Simulation summary

## ZrPt2S2Te4 (P3m1)
r2SCAN+rVV10 results
a-axis length: 3.846 Å
unit-cell parameter c: 17.07 Å

## Fr$_2$SnI$_4$(100) surface (I4/mmm), 15.3-Å-thick slab
HISS results
valence band maximum below the vacuum level: 5.26 eV

## MnAu2Ga (Fm-3m)
PET-OMat-S (machine-learned potential) results
remark: without LO-TO splitting
highest phonon wavenumber at q = 0 (without LO–TO splitting): 157 cm⁻¹

## AgSn$_4$Se$_5$(110) surface (I4/m), 13.0-Å-thick slab
DFT (PBEsol) results
work function φ: 4.51 eV

## La$_2$Cu$_3$Al(10-10) surface (P6$_3$/mmc), 4.8-Å-thick slab
HSE06 hybrid DFT results
work function φ: 2.35 eV

## Ca$_2$RhPdSn$_4$ (Amm2), $\mathrm{Rh_{Sn}}^{0}$ center (next to 5 Ca, 2 Pd, 1 Rh and 4 Sn), 32-atom simulation cell
MS-PBEl results
density of states within about 0.4 eV of the Fermi energy: 0.419 states/eV per atom

## Sc$_2$Pt$_2$In (P4/mbm)
OFR2 results
density of states within about 0.4 eV of the Fermi energy: 0.629 states/eV per atom

## Y$_3$NiIn$_3$Si$_2$ (P31m), $\mathrm{Ni_{In}}^{0}$ center, 27-atom simulation cell
r2SCAN meta-GGA results
density of states within about 0.4 eV of the Fermi energy: 0.429 states/eV per atom

## ZrNb$_2$MoN$_4$ (P3m1)
HSE06 hybrid DFT results
density of states within about 0.2 eV of the Fermi energy: 0.329 states/eV per atom

## La$_4$Cu$_2$O(100) surface (I4/mmm), 12.3-Å-thick slab
r2SCAN meta-GGA results
work function φ: 2.49 eV

## CdHgZn$_6$Te$_7$Se (Cm)
r2SCAN meta-GGA results
average volume per atom: 29.4 Å3/atom

## Sr$_6$CSeCl$_6$ (P4/mmm), $\mathrm{C_{Cl}}^{0}$ center (site 1 of 3), 28-atom simulation cell
r2SCAN meta-GGA results
calculated HOMO-LUMO energy gap ΔE$_{HL}$: 0.000 eV

## NbRh$_2$Cu (P4/mmm), $\mathrm{Pd_{Cu}}$ center, 1 out of 8
DFT (PBEsol) results
ΔE$_{sub}$: -0.46 eV

## Ti$_6$AlAs$_2$ (P-62m)
r2SCAN meta-GGA results
a-axis length: 6.840 Å
unit-cell parameter c: 3.628 Å

## Sc$_3$BiSe$_6$ (P2$_1$/m)
DFT-LDA results
remark: doubtful: it includes the strain energy of another functional's geometry
formation energy from the elements: -1.34 eV/atom

## BaCuCoF$_6$(100) surface (C2), 5.6-Å-thick slab
HSE06 hybrid DFT results
electron affinity χ: 4.22 eV

## Ag5Al4 (I4/mmm), neutral Ag vacancy (next to 6 Ag and 6 Al), 27-atom cell
HSE06 hybrid DFT results
density of states within about 0.4 eV of the Fermi energy: 0.297 states/eV per atom

## Pt$_2$NiCu$_3$(110) surface (C2/m), 10.1-Å-thick slab
r2SCAN meta-GGA results
density of states within about 0.2 eV of the Fermi energy: 0.759 states/eV per atom

## Zr$_6$AlO(11-20) surface (R-3), 12.5-Å-thick slab
HISS results
density of states within about 0.2 eV of the Fermi energy: 0.697 states/eV per atom

## Sr$_2$Ni$_4$Ga$_3$Sn (C222), $\mathrm{Zn_{Ni}}$ center (site 2 of 3), 1 out of 12
DFT (PBEsol) results
ΔE$_{sub}$: 0.26 eV

## Hf$_4$Se (I-42d)
r2SCAN meta-GGA results
density of states within about 0.2 eV of the Fermi energy: 0.286 states/eV per atom

## Ba$_6$Pd$_2$Zn, (11-20) film, about 8 Å thick, orientation given in the ordered crystal's axes, with calcium in place of the outermost barium
vdW-DF3-opt2 results
work function φ: 2.74 eV

## TaW$_3$Mo$_3$N$_7$ (Cm), $\mathrm{Nb_{Mo}}$ center (site 1 of 3), 1 out of 9
DFT (PBEsol) results
density of states within about 0.4 eV of the Fermi energy: 0.459 states/eV per atom

## Pb$_5$SnS$_5$Se (P3m1), $\mathrm{Ge_{Sn}}$ center, 1 out of 4
r2SCAN meta-GGA results
calculated width of the largest electronic gap close to E$_F$: 0.587 eV
calculated HOMO-LUMO energy gap ΔE$_{HL}$: 0.587 eV